First-principles data

InGa$_2$Sb$_3$(010) surface in Imm2, No. 44, film thickness 6.7 Å / PBE+D3(BJ) / ionization potential (IP) 4.56 eV
GaAl$_2$As$_3$(100) surface in Imm2, No. 44, film thickness 4.0 Å / HSE06 / ionization potential (IP) 5.97 eV